Computed values

Q: What does transition-state theory on optB88-vdW//r2SCAN+rVV10 give for the reaction O-H* + HfI4 → O-HfI3* + HI at a full inhibitor layer of butylphosphonic acid (bound by BuPO3H2 + OH* → PC4H10O3* + H2O; 3.4 per nm²) on amorphous SiO2 film surface with an areal OH density of 4.1/nm² (surface cell area 1.45 nm², p = 10 Pa) (remark: not checked against measurements; an unconfirmed saddle; one patch of a glass that a learned potential made; the separated products may be too high; the slab has a lower form; with estimated vibrations)?
A: The log10 of the net rate per site in s⁻¹, ignoring competing reactions (150 °C) is -18.4, the log10 of the net rate per site in s⁻¹, ignoring competing reactions (250 °C) is -12.4 and the log10 of the net rate per site in s⁻¹, ignoring competing reactions (350 °C) is -8.8.

Task: estimate the HSE06 on r2SCAN geometries result for a Zn atom (bonded to 4 O; 3.26 Å from the defect) at an O vacancy (charge 0; the missing O was bonded to 1 In and 2 Ga; nearest metals Ga at 1.5 Å, In at 1.9 Å, Ga at 2.7 Å, Zn at 3.2 Å and Zn at 3.3 Å) in low-density a-InGaZnO4 (ρ = 4.75 g/cm³) (remark: such values missed their lab check; a learned potential made the glass).
Answer: quadrupole coupling C_Q of ⁶⁷Zn 22.7 MHz

Q: What does DD-PBE0 on HSE06 geometries give for C on Si's site next to Zn on Si's site in diamond cubic Si in Fd-3m (charge 0, spin 1, about C3v symmetry, nucleus: Si with 4 Si at 2.35 to 2.37 Å, 2.35 Å from the atom with the most spin, mean of 3 alike)?
A: The net spin on the atom (in its Voronoi cell) is 0.010 electrons.

Task: estimate the RPBE//rev-vdW-DF2 result for the reaction HCOOH* → HCO* + OH* on Ru(10-15) precovered with 0.6 cymene per nm² (1.69 nm² cell, cymene: p-cymene) (remark: the search may have missed a lower arrangement of the layer; any barrier to entering the layer is left out).
Answer: energy of the transition state relative to the gas-phase reactant 0.11 eV

Task: estimate the HISS result for Ru on Hf's site in monoclinic HfO2 in P21/c (net spin 0 μB at charge -2 and 1 μB at charge -3) (remark: one charge is never the lowest (negative U)).
Answer: mass-weighted displacement ΔQ between the charge states (-2/-3) 12.66 amu^½ Å and largest displacement of an atom between the charge states (-2/-3) 1.17 Å

Q: What does a mean-field microkinetic model on RPBE//rev-vdW-DF2 (worse than guessing on published processes) give for Mo thermal ALD on Mo(110) (precursor: Mo(allyl)Cp(CO)2, reactant: O3) (doses: 10 Pa for 2 s then 100 Pa for 10 s, with 5 s purges) (remark: this model missed its lab check; the precursor already loosens a ligand as it lands; the model has no sink for the precursor's carbon, so any that stays limits growth; saturation is unsure, as dense layers rebuild the surface; self-limited growth, with solid Mo4O11 favoured)?
A: The net Mo growth per cycle (300 °C) is 1.1 atoms/nm².